Calculated properties

K2 O7 Pb2 Si2 (space group P-3m1, #164)
functional: r²SCAN
calculated direct band gap: 3.78 eV

Cd1 Na1 P1 (space group Pnma, #62)
functional: HSE06+D3
calculated direct band gap: 1.13 eV
calculated density: 4.70 g/cm³
E_compound − E_competing phases: -96 meV per atom

cubic perovskite RbMgF3 (space group Pm-3m)
functional: r2SCAN+rVV10
calculated direct band gap: 8.53 eV

K2 O2 S1 Ti1 (space group C2/c, #15)
functional: HSE
calculated direct band gap: 3.98 eV
calculated density: 2.68 g/cm³
E_compound − E_competing phases: -3 meV per atom

Ca1 Cl4 Ge1 La2 (space group R-3m, #166)
functional: HSE
calculated direct band gap: 1.29 eV

As1 In1 Se2 Zn2 (space group P3m1, #156)
functional: HSE
calculated direct band gap: 1.12 eV

In1 Li5 O4 (space group C2/m, #12)
functional: r2SCAN+rVV10
calculated direct band gap: 4.16 eV

Na2Sn2I3Br3 (space group R3)
functional: HSE
calculated direct band gap: 2.33 eV